ωB97X-D3(BJ) predicts that gaseous TeCl(OSiMe3)⁺ (doublet, cation of: chloro(trimethylsiloxo)tellurium) has a Hirshfeld charge q(Te) of 0.83 e, a Hirshfeld charge q(Cl) of 0.04 e, a Hirshfeld charge on the OSiMe3 ligand of 0.13 e, a Hirshfeld spin on Te of 0.72, a Hirshfeld spin on Cl of 0.10 and a Hirshfeld spin density on the trimethylsiloxo ligand of 0.18.